orthorhombic ordered TlI<sub>0.25</sub>Br<sub>0.75</sub> in Cmmm was studied in r²SCAN+rVV10, where its calculated lowest direct bandgap including spin-orbit interaction equals 1.81 eV.
Within r²SCAN+rVV10, monoclinic Rb<sub>2</sub>SrPaSe<sub>4</sub> in P2/m is found to have a formation energy from the elements of -1.82 eV per atom.